DFT results

Compound; Case; Functional; Remark; ΔE_rem (minimum over sites found, any ligands supplied by the surface) [eV]
clean Al(100) surface after uptake of 12.6 O atoms/nm²; removal of one surface atom as AlO(g), lateral cell area of 1.27 nm²; r2SCAN+rVV10; "not checked against measurements; a rebuilt layer, which a real surface needn't reach; an upper bound"; 6.93
initially clean InP(110) with 4.1 adsorbed HF molecules per nm²; removal of one surface atom as InF3(g), lateral cell area of 1.47 nm²; r2SCAN+rVV10; "not checked against measurements; a rebuilt layer, which a real surface needn't reach; an upper bound"; 4.59
hydroxylated hexagonal La2O3(0001) (rearranged, surface OH) with 0.8 HF/nm² adsorbed; removal of one surface atom as H2O(g), lateral cell area of 1.20 nm²; rev-vdW-DF2//r2SCAN+rVV10; "not checked against measurements; a rebuilt layer, which a real surface needn't reach; an upper bound"; 1.30
Si0.5Ge0.5(100)(2×1) with one H per dimer atom, after H-to-I exchange of 3.3 H/nm²; removal of one surface atom as SiI4(g), lateral cell area of 1.23 nm²; r2SCAN+rVV10; "not checked against measurements; an upper bound; one random arrangement of the alloy"; 6.03
initially bare Cu(110), after adsorbing 8.4 Cl per nm²; removal of one surface atom as CuCl2(g), 0.72 nm² cell; RPBE//r2SCAN+rVV10; "not checked against measurements; an upper bound"; 1.13
Si(100)-(2×1), with one H on each dimer atom, after adsorbing 5.1 HCl per nm²; removal of one surface atom as SiCl2(g), 1.18 nm² cell; r2SCAN+rVV10; "not checked against measurements; a rebuilt layer, which a real surface needn't reach; an upper bound"; 1.97
initially bare Ru(0001), after adsorbing 15.9 F per nm²; removal of one surface atom as Ru(g), 0.76 nm² cell; r2SCAN+rVV10; "not checked against measurements; an upper bound"; 6.48
4H-SiC(0001), with one H on each top Si atom, after adsorbing 12.2 H per nm²; removal of one surface atom as SiH4(g), lateral cell area of 0.98 nm²; RPBE//r2SCAN+rVV10; "not checked against measurements; a rebuilt layer, which a real surface needn't reach; an upper bound; on the hexagonally stacked one of this polytype's two terraces"; 1.66
rearranged configuration of the OH-covered amorphous InGaZnO4 surface after exchange of 5.2 OH groups per nm² for Cl; removal of one surface atom as ZnCl2(g), lateral cell area of 1.16 nm²; RPBE//r2SCAN+rVV10; "not checked against measurements; a rebuilt layer, which a real surface needn't reach; an upper bound; one patch of a glass that a learned potential made"; 1.44
TiN(111), with a full layer of O in the places of the next N, after adsorbing 6.5 F per nm²; removal of one surface atom as TiF4(g), lateral cell area of 0.93 nm²; r2SCAN+rVV10; "not checked against measurements; a rebuilt layer, which a real surface needn't reach; an upper bound"; 1.70
hydroxylated rutile SnO2(110), with 4.7 terminal OH and 4.7 bridging OH per nm², after replacing 7.0 OH per nm² by Cl; removal of one surface atom as SnCl4(g), 1.29 nm² cell; rev-vdW-DF2//r2SCAN+rVV10; "not checked against measurements; an upper bound; sensitive to the slab's thickness"; 4.89
surface-hydroxylated m-ZrO2(-111) having 4.5 bridging hydroxyls (OH) per nm² and then taking up 6.0 HF/nm²; removal of one surface atom as H2O(g), lateral cell area of 1.33 nm²; rev-vdW-DF2//r2SCAN+rVV10; "not checked against measurements; a rebuilt layer, which a real surface needn't reach; an upper bound"; 0.91